Computed values

Q: What does ΔSCF r²SCAN with Berry-phase dipoles give for OV⁰ in 3C-SiC at (+2, +2, −1.5)% strain?
A: The Stark dipole moment along z is -0.589 D.

Q: What does DD-r²SCANH with spin-orbit coupling give for gallium antimonate (GaSbO4) in P-421m?
A: The DD-r²SCANH Eg(min. direct) − Eg(fundamental) is 0.00 eV.